Simulation summary

r2SCAN+U run on hexagonal FeInO3 finished: stabilisation energy of spiral magnetic order with respect to the lowest-energy collinear order = 12.1 meV per magnetic atom, real-space periodicity of the spiral magnetic order = 5 Å, angle away from parallel or antiparallel alignment for the spiral's nearest rotating spins = 60 degrees, spin-spiral rotation angle per unit length = 718 ° per nm
r2SCAN+U run on manganese tin oxide Mn2Sn3O8 (space group No. 186) finished: stabilisation energy of spiral magnetic order with respect to the lowest-energy collinear order = 0.0 meV per magnetic atom, spin-spiral rotation angle per unit length = 0 ° per nm, angle away from parallel or antiparallel alignment for the spiral's nearest rotating spins = 0.00 degrees, relative reduction in the energy cost of a spin twist due to competing magnetic couplings = 60 %
r2SCAN+U run on ZnCoFe4O8 (space group R3m) finished: stabilisation energy of spiral magnetic order with respect to the lowest-energy collinear order = 0.0 meV per magnetic atom, spin-spiral rotation angle per unit length = 0 ° per nm, angle away from parallel or antiparallel alignment for the spiral's nearest rotating spins = 0.00 degrees, relative reduction in the energy cost of a spin twist due to competing magnetic couplings = 30 %
DFT (r2SCAN) run on cesium gadolinium copper telluride CsGd2CuTe4 (space group No. 12) finished: stabilisation energy of spiral magnetic order with respect to the lowest-energy collinear order = 0.0 meV per magnetic atom, angle away from parallel or antiparallel alignment for the spiral's nearest rotating spins = 0.00 degrees, spin-spiral rotation angle per unit length = 0 ° per nm
DFT (r2SCAN) run on intermetallic Fe5Ir7 (space group No. 65) finished: stabilisation energy of spiral magnetic order with respect to the lowest-energy collinear order = 0.0 meV per magnetic atom, angle away from parallel or antiparallel alignment for the spiral's nearest rotating spins = 0.00 degrees, spin-spiral rotation angle per unit length = 0 ° per nm
r2SCAN+U run on Cu(IO3)2 (space group P21) finished: stabilisation energy of spiral magnetic order with respect to the lowest-energy collinear order = 0.0 meV per magnetic atom, angle away from parallel or antiparallel alignment for the spiral's nearest rotating spins = 0.00 degrees, spin-spiral rotation angle per unit length = 0 ° per nm
r2SCAN+U+rVV10 run on mcbirneyite (Cu3V2O8) finished: stabilisation energy of spiral magnetic order with respect to the lowest-energy collinear order = 0.0 meV per magnetic atom, angle away from parallel or antiparallel alignment for the spiral's nearest rotating spins = 0.00 degrees, spin-spiral rotation angle per unit length = 0 ° per nm
DFT (r2SCAN) run on intermetallic Sc2Tc3Fe (space group No. 194) finished: stabilisation energy of spiral magnetic order with respect to the lowest-energy collinear order = 0.0 meV per magnetic atom, spin-spiral rotation angle per unit length = 0 ° per nm, angle away from parallel or antiparallel alignment for the spiral's nearest rotating spins = 0.00 degrees
r2SCAN+U run on barium manganese oxide Ba8Mn8O23 (space group No. 8) finished: stabilisation energy of spiral magnetic order with respect to the lowest-energy collinear order = 0.2 meV per magnetic atom
r2SCAN+U run on Rb4CuSi2O7 (space group P-1) finished: stabilisation energy of spiral magnetic order with respect to the lowest-energy collinear order = 0.0 meV per magnetic atom, angle away from parallel or antiparallel alignment for the spiral's nearest rotating spins = 0.00 degrees, spin-spiral rotation angle per unit length = 0 ° per nm
r2SCAN+U run on Ba3Fe2O6 (space group P21/c) finished: stabilisation energy of spiral magnetic order with respect to the lowest-energy collinear order = 0.0 meV per magnetic atom, spin-spiral rotation angle per unit length = 0 ° per nm, angle away from parallel or antiparallel alignment for the spiral's nearest rotating spins = 0.00 degrees
r2SCAN+U run on NiGeO2 (space group P21/c) finished: stabilisation energy of spiral magnetic order with respect to the lowest-energy collinear order = 0.0 meV per magnetic atom, spin-spiral rotation angle per unit length = 0 ° per nm, angle away from parallel or antiparallel alignment for the spiral's nearest rotating spins = 0.00 degrees, relative reduction in the energy cost of a spin twist due to competing magnetic couplings = 30 %